Computed values

Formula  System  Functional  Calculated band-gap energy [eV]
NiTi$_3$  film, in (001) orientation,, ~8 Å thick, outermost Ni replaced by Fe  HSE06  0.00